Simulation summary

W2C3 (Imm2) was studied in PET-MAD-S 1.6 (machine-learned potential), where its ΔHf equals 0.73 eV per atom.

Ti substituting for V in VW2 (I4/mmm) (1 in 9) was studied in r2SCAN, where its average DOS within approximately ±0.4 eV of the Fermi level equals 0.590 states/eV per atom.

In2Ga3P5 (I-4m2) was studied in HSE06, where its computed Eg equals 1.94 eV. Experiment gives Ga0.6In0.4P (alloy, F-43m) an optical gap of 1.85 eV (approximate, 3.5-4 nm film made by ion implantation on GaP(111), optical absorption).

Within PBEsol, SrPtGa3 (Cmcm) is found to have a ΔHf of -0.71 eV per atom.